HSE06+D3 predicts that FeF3·2H2O (C2/m) has a net spin moment of 0.00 Bohr magnetons per atom.
r2SCAN+rVV10 gives Fe4Se3Br2 (P4) a net spin moment of 0.00 Bohr magnetons per atom.
r2SCAN predicts that LuCoAl (Pnma) has a net spin moment of 0.00 Bohr magnetons per atom.
PBE gives RbYZnTe3 (Cmcm) a net spin moment of 0.00 Bohr magnetons per atom.
r2SCAN gives Mg2ZrC2 (P-3m1) a net spin moment of 0.00 Bohr magnetons per atom.
r2SCAN gives Na3Li2PdBi2 (P-4m2) a net spin moment of 0.00 Bohr magnetons per atom.
r2SCAN predicts that GdMg4Rh5 (P4/m) has a net spin moment of 0.71 Bohr magnetons per atom.
r2SCAN+U predicts that CoHfF6 (R-3m) has a net spin moment of 0.00 Bohr magnetons per atom.
r2SCAN predicts that Sr2CuSi3 (P6/mmm) has a net spin moment of 0.00 Bohr magnetons per atom.
r2SCAN gives CaMnN2 (Fdd2) a net spin moment of 0.75 Bohr magnetons per atom.
PBE gives Nb3CoB4 (Immm) a net spin moment of 0.00 Bohr magnetons per atom.
r2SCAN+U+rVV10 predicts that Tl4Fe3Cl12 (I4/mmm) has a net spin moment of 0.00 Bohr magnetons per atom.